| Crystal | Symmetry | Case | Theory | Remark | Log10 of the solubility in N atoms per host atom (100 °C) | Log10 of the solubility in N atoms per host atom (400 °C) | Log10 of the solubility in N atoms per host atom (800 °C) |
|---|---|---|---|---|---|---|---|
| vanadium disilicide | P6222 | N interstitial, under 1 bar of N2, if no compound forms | RPBE on rescaled r2SCAN geometries | not checked against measurements | -33.5 | -20.7 | -14.7 |